DFT results

normal spinel magnesium aluminate, yttrium on the magnesium site by HSE06 => Y–O nearest-neighbour bond length for charge +1 2.06 angstrom, off-center distance of the Y dopant, charge state +1 0.01 angstrom